Simulation summary

Calculations on tetragonal Sr6Mn2Fe2O13 (P4/mmm) with DFT (r2SCAN) yield a mass density of 5.38 g/cm3, an energy above the lowest-energy combination of other phases of 14 meV atom⁻¹ and an E_coh per atom of 5.37 eV atom⁻¹.

Calculations on Ba4HgFe3(SO4)8 (P-3) with r²SCAN+U yield a compression modulus of 40 GPa.

With DFT (r2SCAN), we obtain for tetragonal Li2BeO2 (I-42d) a G of 82 GPa and a tensile modulus of 197 GPa.

Calculations on an orthorhombic BeAl2SiO6(001) slab (Pmna) with DFT (r2SCAN) yield a specific surface energy of 1.63 J m⁻².

With DFT (r2SCAN), we obtain for trigonal La2ScZrN4 (P-3m1) a G of 105 GPa and a tensile modulus of 262 GPa.

Calculations on CuMg(OH)4 (P21/c) with r²SCAN+U+rVV10 yield a magnetic moment of 0.00 μ_B/atom.

Calculations on trigonal Nb4Pb2C3 (P-3m1) with DFT (r2SCAN) yield a ΔEf of -0.45 eV atom⁻¹.

With DFT (r2SCAN), we obtain for tetragonal Bi2MgSe4 (P4122) a compression modulus of 44 GPa.

Calculations on Cs2TiI6 (Fm-3m) with DFT (r2SCAN) yield a compression modulus of 10 GPa.

Calculations on shandite-type Pd3Pb2S2 (compare: structure) with DFT (PBEsol) yield a band gap calculated with the PBEsol functional of 0.00 eV.

With DFT (r2SCAN), we obtain for NiRh3Si4 (R3) a cell volume per atom of 12.5 Å3/atom.

Calculations on cubic Fe16Co32Si15 (Im-3m) with DFT (r2SCAN) yield a compression modulus of 231 GPa.

Calculations on tetragonal NiIr4Ga3 (I4/mmm) with DFT (r2SCAN) yield a cell volume per atom of 13.5 Å3/atom.

With DFT (r2SCAN), we obtain for monoclinic BC2N (Cm) a ΔEf of -0.51 eV atom⁻¹.

Calculations on Cu6P2Se5S3 (Pm) with DFT (r2SCAN) yield a cell volume per atom of 19.1 Å3/atom.

Calculations on Ni2GeSi (P21/c) with DFT (r2SCAN) yield a magnetic moment of 0.00 μ_B/atom.